Simulation summary

evGW0@r²SCAN gives tetragonal magnesium germanium diarsenide (I-42d, #122) (at 2 GPa) a computed electronic band gap of 1.79 eV.
In experiments on unstrained ZrSiO4 (zircon, I41/amd), the refractive index is 1.92 (visible light). HSE06+BSE gives cubic zirconium(IV) silicate (F-43m, #216) (on the lattice of TiSiO4) an E_b (lowest direct exciton) of 1.165 eV and a 589 nm refractive index with excitonic contributions included of 1.604.
HSEsol+SOC predicts that Ta2Al (P63/mmc) (remark: without LO-TO splitting) has an ω_max(Γ) of 370 1/cm.
In the lab, Ni2B (tetragonal, I4/mcm) shows a formation enthalpy of -63.8 kJ/mol (298 K). r2SCAN gives hexagonal dinickel boride (P63/mmc, #194) a formation energy per atom of -0.07 eV/atom.
HSE06 gives tetragonal ordered Cd0.2Hg0.4Zn0.4Se (I-4m2, #119) (-2% biaxial strain in the (001) plane) a computed electronic band gap of 0.92 eV.
SCAN+rVV10 gives Ba2LiAuO4 (P4/mmm) a computed smallest direct gap of 1.506 eV.
HSE06 gives monoclinic In6SbAs5 (Cm, #8) (remark: doubtful) a computed electronic band gap of 0.30 eV.
rVV10 predicts that monoclinic ordered PtBr2.5Cl0.5I (Cm, #8) has a bulk modulus B_0 of 29 GPa.
PBEsol gives rhombohedral BiRbTe2 (R-3m, #166) a bulk modulus B_0 of 28 GPa.
LDA predicts that cubic AlPt3 has a softest optical mode frequency at q = 0 (negative if unstable) of 103.0 1/cm.
HSE12s+SOC predicts that orthorhombic TiAg2Na2S4 (C222, #21) has a CBM effective mass of 0.63 m₀.
PBEsol0 gives tetragonal ordered AlP0.8Sb0.2 (I-4, #82) a computed smallest direct gap of 2.915 eV.
LDA predicts that chalcopyrite TlCuSe2 has a softest optical mode frequency at q = 0 (negative if unstable) of 41.11 1/cm.
rev-vdW-DF2 predicts that rhombohedral tungsten(IV) sulfide (-0.5% uniaxial strain along [11-20]) has a strain-induced change in total energy of 0.355 meV/atom and a uniaxial stress σ (positive in tension) of -1.164 GPa.
r²SCAN+SOC predicts that tetragonal ZnPd2MgLa (I-4m2, #119) (on the lattice of SrMgPd2Zn) has an electronic density of states near the Fermi level (within about 0.2 eV) of 0.503 states/eV per atom.
r2SCAN predicts that tetragonal PdTiZr (P4/mmm, #123) has a ρ(300 K) of 34.8 μΩ-cm.